Calculated properties

Task: estimate the LDA result for trigonal GePbC2 (P3m1).
Answer: mean density of states in a window of roughly ±0.4 eV centred on EF 0.114 states/eV per atom

Task: estimate the r2SCAN result for BaAgNiAl5 (C2/m).
Answer: mean density of states in a window of roughly ±0.4 eV centred on EF 0.300 states/eV per atom